Simulation summary

BiSbO2Te2 [Cmmm]
functional: PBE
maximum distance from O to its first-shell neighbors: 2.302 angstrom

AlTaO4 [Pbcn, #60], biaxially strained by +1.6% in the (010) plane
functional: r2SCAN
remark: without LO-TO splitting
highest-frequency Γ mode without LO–TO splitting: 846 cm^-1